DFT results

PBEsol ΔSCF on r2SCAN geometries run on GaN, oxygen incorporated on the nitrogen sublattice complexed with beryllium incorporated on the gallium sublattice, charge 0, atom: Be with 3 N at 1.73 Å, part of the defect (remark: such values missed their lab check, which had only other elements) finished: ΔEB(Be 1s) relative to Be_Ga (q = -1) = 0.85 eV